indium monophosphide (InP), bismuth on the indium site (BiIn), charge +2
functional: r2SCAN
remark: such values missed their lab check, which had only other elements; one k-point can split like atoms by about 0.3 eV
mean initial-state P 2p binding energy shift of 4 atoms at 2.6 Å from the defect centre, relative to the pristine crystal: 1.20 eV
mean initial-state In 3d binding energy shift of 11 atoms at 4.2 Å from the defect centre, relative to the pristine crystal: 0.55 eV